Task: estimate the r2SCAN meta-GGA result for Au7Zn3Ga intermetallic (No. 12).
Answer: density of states at the Fermi level 0.26 per eV per atom

Q: What does r2SCAN meta-GGA give for the calcium iridium copper germanide CaIrCuGe2 (No. 119)?
A: The Drude plasma frequency is 4.97 eV, the RMS Fermi velocity is 6.52 ×10⁵ m/s, the ρ0 × λ is 13.5 ×10⁻¹⁶ Ω m², the minimum plasma frequency is 4.87 eV, the highest plasma frequency ωp in any direction is 5.01 eV and the ρ0λ along the best axis is 12.9 ×10⁻¹⁶ Ω m².

Task: estimate the r2SCAN meta-GGA result for La2AlSn8 (P4/mmm).
Answer: 400–700 nm absorption cross section per volume of a sphere in water in the small-particle limit 13 μm²/μm³ and 700–1350 nm absorption cross section per volume of a sphere in water in the small-particle limit 2.5 μm²/μm³

Q: What does r2SCAN meta-GGA give for the strontium scandium silicide SrScSi4 (No. 55)?
A: The N_4d(EF) of Sr in states/(eV·Sr atom) is 0.34, the N_3d(EF) of Sc in states/(eV·Sc atom) is 0.60 and the N_3p(EF) of Si in states/(eV·Si atom) is 0.24.